Computed values

Crystal	System	Functional	Remark	Result
HfO$_{2}$($\bar{1}$11) (monoclinic, hydroxylated, terminal OH 2.3/nm², bridging OH 2.3/nm²)	reaction O-H* + Hf(NMe2)4 → O-Hf(NMe2)3* + HNMe2 (Hf(NMe2)4 = tetrakis(dimethylamido)hafnium) at a full inhibitor layer of (dimethylamino)trimethylsilane (bound by SiMe3(NMe2) + H* → SiC3H9* + C2H7N; 3.1 per nm²), less one molecule per cell,, slab cell with a surface area of 1.31 nm²	optB88-vdW//r2SCAN+rVV10	not checked against measurements; a surface atom is drawn up, over an unknown barrier; other bonds change too; the reference layer relaxed to a lower form	energy of the separated products relative to the separated reactants -1.26 eV
amorphous Si$_{3}$N$_{4}$ with 4.3×10¹⁴ cm⁻² NH$_{2}$ and 4.3×10¹⁴ cm⁻² NH	reaction N-H* + Hf(NMe2)4 → N-Hf(NMe2)3* + HNMe2 (Hf(NMe2)4 = tetrakis(dimethylamido)hafnium) at a full inhibitor layer of pinacolborane (bound by HBpin + H* → BC6H12O2* + H2; 1.7 per nm²), less one molecule per cell,, slab cell with a surface area of 1.16 nm²	rev-vdW-DF2//r2SCAN+rVV10	not checked against measurements; its edge-sharing tetrahedra may be unusually reactive; one patch of a glass that a learned potential made; the slab has a lower form	ΔE$_{TS}$ (vs. separated reactants) -0.79 eV; inhibitor-induced shift in transition-state energy (inhibited minus uninhibited surface, each at its best site) -0.15 eV; reaction energy to the adsorbed products, relative to the separated reactants -0.93 eV; energy of the separated products relative to the separated reactants -0.48 eV
amorphous Al$_{2}$O$_{3}$ with 7.2 OH per 100 Å² of surface	MoO2Cl2 adsorbed on a full inhibitor layer of (dimethylamino)dimethyl(octyl)silane (bound by SiMe2(nOct)(NMe2) + H* → SiC10H23* + C2H7N; 2.7 per nm²), less one molecule per cell,, at a gas pressure of 10 Pa, in a 1.11 nm² simulation cell	transition-state theory on HSE06-D3(BJ)//r2SCAN+rVV10	not checked against measurements; it binds more strongly between the inhibitors; one patch of a glass that a learned potential made; rates may be too high at low temperature; the slab has a lower form; with estimated vibrations	log10(equilibrium coverage) of the molecularly adsorbed species at 400 °C, as a fraction of sites and with reactions neglected -8.6
clean W(110)	Mo(C6H6)2 adsorbed on a full inhibitor layer of aniline (bound by aniline → C6H6N* + ½ H2; 2.7 per nm²), less one molecule per cell,, at a gas pressure of 10 Pa, in a 1.48 nm² simulation cell	transition-state theory on r2SCAN+rVV10	not checked against measurements; a structure isn't fully relaxed; with estimated vibrations	log10(equilibrium coverage) of the molecularly adsorbed species at 250 °C, as a fraction of sites and with reactions neglected -0.9
clean TiN (100) facet	(ethylcyclopentadienyl)(pyrrolyl)ruthenium adsorbed on a full inhibitor layer of bis(dimethylamino)dimethylsilane (bound by SiMe2(NMe2)2 → SiC4H12N* + C2H6N*; 1.1 per nm²), less one molecule per cell,, slab cell with a surface area of 1.78 nm²	transition-state theory on optB88-vdW//r2SCAN+rVV10	not checked against measurements; with estimated vibrations	Arrhenius activation energy E$_{a}$,des for desorption of the intact molecule, T = 250 °C 2.74 eV; log10 of the molecular desorption rate constant in s⁻¹ at 150 °C -14.7; log10 of the molecular desorption rate constant in s⁻¹ at 250 °C -8.4; log10 of the molecular desorption rate constant in s⁻¹ at 350 °C -4.2
(0001)-oriented hexagonal La$_{2}$O$_{3}$ with a hydroxyl-terminated surface carrying 10.0 OH sites per nm²	reaction O-H* + MoF6 → O-MoF5* + HF (with that O pulled off the surface in the product's settled form), at a gas pressure of 10 Pa, in a 1.20 nm² simulation cell	transition-state theory on rev-vdW-DF2//r2SCAN+rVV10	this method missed its lab check on sticking probabilities; a higher saddle may lie on the way; an unconfirmed saddle; an upper limit; includes a surface proton's move; the slab has a lower form; the surface has many forms, and lower ones may exist	log10 of the site-normalised net rate (s⁻¹) at 150 °C, parallel reactions not considered -8.4; log10 of the site-normalised net rate (s⁻¹) at 250 °C, parallel reactions not considered -4.5; log10 of the site-normalised net rate (s⁻¹) at 350 °C, parallel reactions not considered -1.9; log10 of the site-normalised net rate (s⁻¹) at 450 °C, parallel reactions not considered 0.0
bare Ru(0001)	bis(cyclopentadienyl)cobalt adsorbed on a full inhibitor layer of bis(dimethylamino)dimethylsilane (bound by SiMe2(NMe2)2 → SiC6H17N2* + ½ H2; 1.9 per nm²), less one molecule per cell,, 1.57 nm² cell	transition-state theory on optB88-vdW//r2SCAN+rVV10	not checked against measurements; with estimated vibrations	Arrhenius activation energy E$_{a}$,des for desorption of the intact molecule, T = 250 °C 1.10 eV; log10 of the molecular desorption rate constant in s⁻¹ at 150 °C 4.7; log10 of the molecular desorption rate constant in s⁻¹ at 250 °C 7.2; log10 of the molecular desorption rate constant in s⁻¹ at 350 °C 8.9
bare Pt(111)	reaction C2H3O2* + H2O → AcOH + OH* at a full inhibitor layer of acetic acid (bound by AcOH → C2H3O2* + ½ H2; 7.2 per nm²), 1.67 nm² cell	r2SCAN+rVV10	this method missed its lab check on layers' densities and losses	reaction energy to the adsorbed products, relative to the separated reactants -0.21 eV; energy of the separated products relative to the separated reactants 0.94 eV; gaseous product desorption energy 1.15 eV